First-principles data

Q: What does TM give for NbTa2C3 (space group C2/m)?
A: The volume is 11 Å³ per atom.

Q: What does DFT-PBEsol give for Pb6HgSe7 (space group No. 139)?
A: The volume is 28 Å³ per atom.

Task: estimate the PET-MAD-S 1.6 (machine-learned potential) result for Sr2AlTaO6 (space group No. 87).
Answer: volume 12 Å³ per atom

Task: estimate the mBEEF result for BeCuGaTe3 (space group No. 8).
Answer: volume 25 Å³ per atom

Task: estimate the DFT-PBEsol result for AgZnAsO4 (space group I-4) (-0.75% biaxial strain in the (001) plane).
Answer: volume 14 Å³ per atom

Q: What does DFT-r2SCAN give for MgRhCuSn (space group No. 216)?
A: The volume is 16 Å³ per atom.

Task: estimate the r2SCAN+D3(BJ) result for NaLiH4O2BrI (space group No. 6) (at 2 GPa).
Answer: volume 14 Å³ per atom

Q: What does PET-OMat-S (machine-learned potential) give for HfTiVN3 (space group No. 44)?
A: The volume is 10 Å³ per atom.

Q: What does vdW-DF3-opt1 give for PdNiAgIn2 (space group No. 156) (at 12 GPa)?
A: The volume is 16 Å³ per atom.

Task: estimate the DFT-PBEsol result for ScMg3 (space group No. 194).
Answer: volume 22 Å³ per atom

Q: What does PET-OMat-S+D3(BJ) (machine-learned potential) give for CdGa4Sb4Te (space group R3m)?
A: The volume is 30 Å³ per atom.

Q: What does DFT (LDA) give for SrCaMgPAs (space group Cmc21)?
A: The volume is 24 Å³ per atom.

Q: What does DFT-PBEsol give for ZrTi3C4 (space group No. 139)?
A: The volume is 11 Å³ per atom.

Task: estimate the PET-OMat-S (machine-learned potential) result for B4P3Sb (space group No. 38) (-0.75% uniaxial strain along [100]).
Answer: volume 13 Å³ per atom

Task: estimate the mBEEF result for Rb2Li2TeSe (space group No. 74) (+1% uniaxial strain along [001]).
Answer: volume 30 Å³ per atom

Q: What does DFT-PBEsol give for HfV3O8 (space group No. 71)?
A: The volume is 10 Å³ per atom.